Formula & Space group & Theory & Heat of formation [eV atom⁻¹] \\
\hline
ScTi2Al5 & I4/mmm & r2SCAN & -0.46 \\